Crystal; Case; Functional; Remark; Energy of adsorption, negative when adsorption is favorable [eV]
HfF₄ adsorbed on the α-cristobalite SiO₂ (101) surface with 2.4 OSiMe3 nm⁻² and 2.4 OH nm⁻²; coverage 0.61 per nm², intact; r2SCAN+rVV10; "not checked against measurements; distant slab atoms move, so it may depend on the cell's size; one of several forms of this termination"; -1.24
SbEt3 adsorbed on hydroxylated α-Al2O3(0001), with 15.3 bridging OH per nm²; coverage 0.73 per nm², intact; rev-vdW-DF2//r2SCAN+rVV10; not checked against measurements; -0.62
Cr(CO)₆ on an a-HfO₂ surface with an OH density of 6.7 nm⁻²; coverage 0.84 per nm², intact; HSE06-D3//r2SCAN+rVV10; "not checked against measurements; one small patch, and a learned potential made the glass"; -0.94
NH₃ on a Si(100)-(2×1) slab whose dimers each hold one NH₂ and one H, with all NH₂ on the same side of the row; coverage 0.85 per nm², intact; r2SCAN+rVV10; not checked against measurements; -0.41